DFT results

hydroxylated α-cristobalite SiO₂(101) (single silanols, 4.9 OH/nm²), band of the Si-C stretch of CH2 bonded to C and Si (mixed with the symmetric Si-O stretch of O bonded to two Si; skeletal bend at Si bonded to C, two Cl and O; one mode per cell) at the reacting site after the step O-H* + Si(nPr)Cl3 → O-Si(nPr)Cl2* + HCl, 1.6 nm² surface cell by DFT (PBEsol) (remark: not checked against measurements; the product may have lower forms; rough, from few k-points) → infrared intensity per cell, sum of the two in-plane polarizations 63 km/mol